Computed values

With r²SCAN+rVV10, we obtain for tetragonal GaLiO2 (I41/amd, #141) a bulk modulus of 151 GPa.
Calculations on monoclinic O12TiW3Zn4 (Cm, #8) with r²SCAN yield a cell volume per atom of 11.0 Å³/atom.
Calculations on tetragonal BaCaO10Si4 (P4/ncc, #130) with HSE06 yield a calculated electronic band gap of 6.01 eV.
Calculations on a (231) slab of tetragonal Au4Y (I4/m, #87) with r²SCAN yield a γ_surf of 1.07 J/m2.